YRu2Si2 [I4/mmm, #139], at 4 GPa | DFT-PBEsol | lowest zone-centre optic mode frequency (negative when imaginary): 150.0 cm^-1
LiNiGa2 [Fm-3m] | DFT-PBEsol | lowest zone-centre optic mode frequency (negative when imaginary): 166.4 cm^-1
Ba2ScTaO6 [P4/mmm, #123] | PET-OMat-S (machine-learned potential) | lowest zone-centre optic mode frequency (negative when imaginary): -112.1 cm^-1
zirconia [P42/nmc, #137], +1.2% uniaxial strain along [001] | MACE-MPA-0 (machine-learned potential) | lowest zone-centre optic mode frequency (negative when imaginary): -48.24 cm^-1
MgHg3S3Se [Pm] | PET-MAD-S 1.6 (machine-learned potential) | lowest zone-centre optic mode frequency (negative when imaginary): 17.59 cm^-1
Ga4P3As [P-4m2, #115] | DFT (LDA) | lowest zone-centre optic mode frequency (negative when imaginary): 73.65 cm^-1
KLaTi2O6 [P4/mmm, #123], -1.2% biaxial strain in the (001) plane | DFT-PBEsol | lowest zone-centre optic mode frequency (negative when imaginary): 92.21 cm^-1 | mean electronic dielectric constant ε∞: 6.442 | static refractive index n(0) averaged over directions: 2.538 | ne − no: -0.023
HfGeSi2O8 [I-4m2, #119] | SevenNet-0 (machine-learned potential) | lowest zone-centre optic mode frequency (negative when imaginary): -117.9 cm^-1
InBN2 [P-4m2, #115] | r²SCAN+D3(BJ) | lowest zone-centre optic mode frequency (negative when imaginary): 249.7 cm^-1
niobium carbide [P63/mmc, #194] | DFT-PBE | lowest zone-centre optic mode frequency (negative when imaginary): 75.54 cm^-1
β-tin, -2.4% uniaxial strain along [110] | PET-OMAD-S (machine-learned potential) | lowest zone-centre optic mode frequency (negative when imaginary): 40.90 cm^-1
YScAlN3 [P3m1, #156], +2.4% uniaxial strain along [1-100], other dimensions held | PET-OMAD-S (machine-learned potential) | lowest zone-centre optic mode frequency (negative when imaginary): 132.5 cm^-1